We ran PET-OMAD-S+D3(BJ) (machine-learned potential) on ordered AgAl0.5Ga0.5O2 [P-6m2] (superlattice, 2/2 stacking) and found that its isotropic shear modulus μ (Hill approximation) is 52.87 GPa, its aggregate Young's modulus Y (VRH) is 143.4 GPa and its Poisson's ratio from the Hill-averaged bulk and shear moduli is 0.356. When Pb2Sc3 [R-3m] is calculated with HSE06 (remark: without LO-TO splitting), the ω_max(Γ) is 272 1/cm.